Simulation summary

LDA predicts that HfSeTe (P3̄m1) has a calculated band gap E_g of 0.00 eV.
PBE+D3(BJ) predicts that a nanosheet of MoSSe (P3̄m1) (4 layers) has an ionization potential (IP) of 5.31 eV.
optB88-vdW gives Sn substituting for Mg (next to 10 Mg and 2 Pb) in Mg5Pb (P-62m) (1 in 30) a density of states within about 0.4 eV of the Fermi energy of 0.416 states/eV per atom.
GGA-PBE gives the (112̄0) facet of RuNiGe₄ (R3̄m) (6.1 Å film) an electron work function of 4.50 eV.
GGA-PBEsol predicts that a neutral oxygen vacancy (next to 1 Mg and 3 Zn) in ordered Mg₀.₅Zn₀.₅O (P3m1) (36-atom cell) has an avg. 1NN radial relaxation around the defect (+ outward, − inward) of -0.128 Å and a displacement d_max of the most displaced host atom of 0.225 Å.
GGA-PBE gives the (112̄0) facet of ScCdInO₄ (R3m) (5.1 Å film) an ionization potential (IP) of 5.06 eV.
Stillinger-Weber (force field) gives Hg₄Zn₂SeS₂Te₃ (Pm) a bulk modulus of 57 GPa.
r²SCAN predicts that a (110) film of Au5Ag (about 8 Å thick ({210} on the underlying cubic axes), with Ni for the outermost Au) has a magnetic moment of 0.19 Bohr magnetons per atom.
PET-OMAD-S (machine-learned potential) gives ordered Cd₀.₅Zn₀.₅S (P3m1) a V/N of 21.9 A^3/atom.
GGA-PBE gives indium substituting for gallium (4-fold site) in inverse spinel MgGa₂O₄ (Imma) (1 in 16) a substitution energy of 1.02 eV.
MACE-MPA-0 (machine-learned potential) gives Cu₄Mn₂SnPtS₈ (Amm2) a bulk modulus of 69 GPa.
GGA-PBEsol predicts that Ga2AlPAs2 (Pm) has a mean separation ⟨d⟩ between gallium and its 4 closest neighbors of 2.426 Å.
LDA gives a neutral N vacancy (next to 6 Hf) in HfNbN2 (P-3m1) (32-atom cell) an avg. 1NN radial relaxation around the defect (+ outward, − inward) of 0.019 Å and a displacement d_max of the most displaced host atom of 0.019 Å.
PET-OMat-S (machine-learned potential) predicts that the (100) facet of Ga₃AsSb₂ (I4̄m2) (6.3 Å film) has a surface energy γ of 0.48 J/m^2.
GGA-PBEsol gives SrCaNbTiO₆ (Pmmm) a V/N of 12.2 A^3/atom.
GGA-PBEsol predicts that a neutral Li-on-As antisite in LiCoAs (P4/nmm) (24-atom cell) has an avg. 1NN radial relaxation around the defect (+ outward, − inward) of 0.046 Å and a displacement d_max of the most displaced host atom of 0.144 Å.